Simulation summary

V3Mo3Al (010) [No. 2], slab thickness = 11.3 Å
functional: r2SCAN
average nearest-neighbour interatomic distance: 2.521 Å
film thickness t from the outermost nuclear positions: 10.21 Å
shortest nearest-neighbor distance: 2.365 Å

Ti2TaMo3 (11-20) [No. 156], slab thickness = 4.5 Å
functional: r2SCAN
average nearest-neighbour interatomic distance: 2.593 Å
film thickness t from the outermost nuclear positions: 2.344 Å
shortest nearest-neighbor distance: 2.560 Å

Al2BAs3 (100) [No. 119], slab thickness = 9.4 Å
functional: PBEsol
average nearest-neighbour interatomic distance: 2.270 Å
film thickness t from the outermost nuclear positions: 8.326 Å
shortest nearest-neighbor distance: 2.039 Å

RaSr2S3 (11-20) [No. 164], slab thickness = 8.7 Å
functional: HSE06
average nearest-neighbour interatomic distance: 2.924 Å
film thickness t from the outermost nuclear positions: 6.837 Å
shortest nearest-neighbor distance: 2.865 Å

Mg2CdZnO4 [I-42m], (100) surface, 11.8 Å film
functional: r2SCAN
average nearest-neighbour interatomic distance: 1.955 Å
film thickness t from the outermost nuclear positions: 11.43 Å
shortest nearest-neighbor distance: 1.850 Å

CdAs2 (100) [No. 14], slab thickness = 9.6 Å
functional: r2SCAN
average nearest-neighbour interatomic distance: 2.514 Å
film thickness t from the outermost nuclear positions: 7.635 Å
shortest nearest-neighbor distance: 2.453 Å

Li2PtF6 (100) [No. 136], slab thickness = 9.3 Å
functional: PBEsol
average nearest-neighbour interatomic distance: 1.901 Å
film thickness t from the outermost nuclear positions: 8.895 Å
shortest nearest-neighbor distance: 1.719 Å

Sc3CuO [Cmcm], (110) surface, 12.5 Å film
functional: r2SCAN
average nearest-neighbour interatomic distance: 2.284 Å
film thickness t from the outermost nuclear positions: 11.40 Å
shortest nearest-neighbor distance: 2.095 Å

ordered Mg0.8Zn0.2Ag, thin film exposing the (110) face, t ≈ 9 Å, outermost Mg atoms replaced with Al
functional: PBEsol
average nearest-neighbour interatomic distance: 2.758 Å
z_max − z_min of the atomic positions: 7.252 Å
nearest-neighbour distance from a substitution site to the rest of the slab: 2.741 Å

hexagonal CrSi2 (0001), slab thickness = 8.4 Å
functional: r2SCAN
average nearest-neighbour interatomic distance: 2.384 Å
film thickness t from the outermost nuclear positions: 6.406 Å
shortest nearest-neighbor distance: 2.330 Å

BaSnBi2, thin film exposing the (001) face, ~9 Å thick, indexed on the ordered crystal's axes, outermost Bi replaced by P
functional: PBEsol
average nearest-neighbour interatomic distance: 2.876 Å
nearest-neighbour distance from a substitution site to the rest of the slab: 2.709 Å

Nb5Te4 (110) [No. 87], slab thickness = 21.8 Å
functional: r2SCAN
average nearest-neighbour interatomic distance: 2.790 Å
film thickness t from the outermost nuclear positions: 19.75 Å
shortest nearest-neighbor distance: 2.638 Å

Sc4IrBi2 (101) [No. 140], slab thickness = 12.3 Å
functional: r2SCAN
average nearest-neighbour interatomic distance: 2.736 Å
film thickness t from the outermost nuclear positions: 11.05 Å
shortest nearest-neighbor distance: 2.460 Å

SrAg2GaSi, thin film exposing the (100) face, ~9 Å thick, indexed on the ordered crystal's axes, outermost Ag replaced by Pd
functional: PBEsol
average nearest-neighbour interatomic distance: 2.607 Å
z_max − z_min of the atomic positions: 6.886 Å
nearest-neighbour distance from a substitution site to the rest of the slab: 2.382 Å

Rh4Pt (101) [No. 87], slab thickness = 9.7 Å
functional: r2SCAN
average nearest-neighbour interatomic distance: 2.608 Å
film thickness t from the outermost nuclear positions: 8.660 Å
shortest nearest-neighbor distance: 2.557 Å

TiCoNi2Al2 (010) [No. 65], slab thickness = 12.4 Å
functional: r2SCAN
average nearest-neighbour interatomic distance: 2.464 Å
film thickness t from the outermost nuclear positions: 10.38 Å
shortest nearest-neighbor distance: 2.406 Å

AgSnBi (11-20) [No. 166], slab thickness = 9.0 Å
functional: r2SCAN
average nearest-neighbour interatomic distance: 2.836 Å
film thickness t from the outermost nuclear positions: 7.143 Å
shortest nearest-neighbor distance: 2.695 Å

GdAlO3 perovskite (100), slab thickness = 5.3 Å
functional: PBEsol
average nearest-neighbour interatomic distance: 1.919 Å
film thickness t from the outermost nuclear positions: 4.499 Å
shortest nearest-neighbor distance: 1.812 Å

CaLa2ZrO6 (10-10) [No. 148], slab thickness = 5.2 Å
functional: HSE06
average nearest-neighbour interatomic distance: 2.144 Å
film thickness t from the outermost nuclear positions: 4.830 Å
shortest nearest-neighbor distance: 1.926 Å

Y2HfO5 (001) [No. 63], slab thickness = 10.8 Å
functional: r2SCAN
average nearest-neighbour interatomic distance: 2.089 Å
film thickness t from the outermost nuclear positions: 8.761 Å
shortest nearest-neighbor distance: 1.952 Å

Nd2Cu2Cd (110) [No. 65], slab thickness = 4.0 Å
functional: PBEsol
average nearest-neighbour interatomic distance: 2.676 Å
film thickness t from the outermost nuclear positions: 2.826 Å
shortest nearest-neighbor distance: 2.547 Å

OII-HfO2 (010), slab thickness = 9.9 Å
functional: HSE06
average nearest-neighbour interatomic distance: 2.056 Å
film thickness t from the outermost nuclear positions: 10.00 Å
shortest nearest-neighbor distance: 1.963 Å

CaNi2Ga2, thin film exposing the (100) face, t ≈ 8 Å, outermost Ca atoms replaced with Sr
functional: PBEsol
average nearest-neighbour interatomic distance: 2.449 Å
z_max − z_min of the atomic positions: 6.476 Å
nearest-neighbour distance from a substitution site to the rest of the slab: 3.107 Å

Y2SnC [P63/mmc], (10-10) surface, 15.5 Å film
functional: r2SCAN
average nearest-neighbour interatomic distance: 2.615 Å
film thickness t from the outermost nuclear positions: 14.34 Å
shortest nearest-neighbor distance: 2.343 Å

ZrSeTe [No. 8], 2D sheet, 2L
functional: r²SCAN+D3(BJ)
average nearest-neighbour interatomic distance: 2.750 Å
z_max − z_min of the atomic positions: 10.24 Å
average layer-to-layer distance: 6.547 Å

Ti4Ru5Ge (101) [No. 123], slab thickness = 9.0 Å
functional: r2SCAN
average nearest-neighbour interatomic distance: 2.499 Å
film thickness t from the outermost nuclear positions: 8.175 Å
shortest nearest-neighbor distance: 2.403 Å

CrTiCN (110) [No. 99], slab thickness = 10.4 Å
functional: PBEsol
remark: doubtful
average nearest-neighbour interatomic distance: 1.986 Å
film thickness t from the outermost nuclear positions: 8.497 Å
shortest nearest-neighbor distance: 1.859 Å

Sc4Au3In [R-3m], (11-20) surface, 9.6 Å film
functional: r2SCAN
average nearest-neighbour interatomic distance: 2.809 Å
film thickness t from the outermost nuclear positions: 7.748 Å
shortest nearest-neighbor distance: 2.747 Å

BaIrCu (100) [No. 12], slab thickness = 21.2 Å
functional: r2SCAN
average nearest-neighbour interatomic distance: 2.692 Å
film thickness t from the outermost nuclear positions: 19.59 Å
shortest nearest-neighbor distance: 2.436 Å

LaScPd2Ga2 (10-10) [No. 164], slab thickness = 15.4 Å
functional: r2SCAN
average nearest-neighbour interatomic distance: 2.693 Å
film thickness t from the outermost nuclear positions: 14.04 Å
shortest nearest-neighbor distance: 2.461 Å

orthorhombic SrSnO3 [Pnma], (001) surface, 11.4 Å film
functional: HSE06
average nearest-neighbour interatomic distance: 2.110 Å
film thickness t from the outermost nuclear positions: 10.56 Å
shortest nearest-neighbor distance: 1.938 Å

Nb2CSe2 [No. 164], 2D sheet, layer number N = 1
functional: r²SCAN+D3(BJ)
average nearest-neighbour interatomic distance: 2.392 Å
z_max − z_min of the atomic positions: 5.898 Å
a-axis length: 3.318 Å